Calculated properties

Q: What does HSE give for Sn4BN3 (Pm-3m)?
A: The density of states within about 0.2 eV of the Fermi energy is 0.172 states/eV per atom, the Hill shear modulus is 96.15 GPa, the Young's modulus (Voigt–Reuss–Hill average) is 240.3 GPa, the second-order elastic constant C11 is 266.0 GPa, the second-order elastic constant C12 is 107.0 GPa and the second-order elastic constant C44 is 109.2 GPa.

Task: estimate the GGA-PBEsol result for Zr3WIn2C2 (P3m1).
Answer: density of states within about 0.2 eV of the Fermi energy 0.325 states/eV per atom, Hill shear modulus 93.98 GPa, Young's modulus (Voigt–Reuss–Hill average) 232.4 GPa, second-order elastic constant C11 274.3 GPa, second-order elastic constant C12 74.12 GPa and second-order elastic constant C13 92.52 GPa